Simulation summary

Within LAK with a full core hole on r²SCAN geometries, an O atom (neighbours Zn at 1.85 Å (which has 4 O), Zn at 1.86 Å (4 O), In at 2.02 Å (6 O); 3.45 Å from the defect) at an O vacancy (charge +2; the missing O was bonded to 4 Zn; nearest metals Zn at 2.4 Å, Zn at 2.5 Å, Zn at 2.6 Å, Zn at 2.6 Å and Zn at 3.3 Å) in amorphous In-Zn oxide (In:Zn = 1:3) (1 eV broadening, energy scale calibrated to ZnO's measured peak) (remark: such values missed their lab check; a learned potential made the glass; includes a lasting rearrangement of the glass) is found to have an onset energy of the oxygen K-edge NEXAFS spectrum at the 0.25 Mb level of 531.37 eV, an absorption-weighted mean photon energy ⟨E⟩ at the O K edge from 528 to 548 eV of 538.84 eV, a location of the 1st of 4 maxima in the O K-edge absorption cross-section of 534.3 eV, an O K-edge XAS peak position (peak 2 of 4) of 536.3 eV, an O K-edge XAS peak energy E_peak (3rd of 4) of 539.4 eV and a photon energy of the 4th of 4 absorption maxima at the oxygen K edge of 541.9 eV. Within rev-vdW-DF2, the reaction Ru(PhEt)(chd)* + O* → Ru(cyclo[C(CHCH3)CHCHCHCHCH])(chd)* + OH* on Ru(0001) (PhEt: ethylbenzene, chd: 1,3-cyclohexadiene) (remark: this method puts whole depositions too far uphill) is found to have an energy of reaction with all species adsorbed separately of -1.93 eV.